Simulation summary

With r²SCAN, we obtain for a neutral C vacancy (next to 3 Si and 1 Sn) in Sn2Si4C3Ge3 [P1] (24-atom cell) a density of states within about 0.4 eV of the Fermi level of 0.134 states/eV per atom.
Calculations on a neutral missing boron atom (VB) in tetragonal Be4B [P4/nmm] (40-atom supercell) with GGA-PBEsol yield a density of states within about 0.4 eV of the Fermi level of 0.131 states/eV per atom.